DFT results

r2SCAN+rVV10 predicts that a single Na atom on unsupported pristine monolayer hexagonal BN at 2% equibiaxial tensile strain (where it lands, in a periodic sheet of 72 atoms) has a highest filled level relative to the vacuum (on the atom's side) of -3.10 eV and a lowest empty level relative to the vacuum (on the atom's side) of -1.89 eV.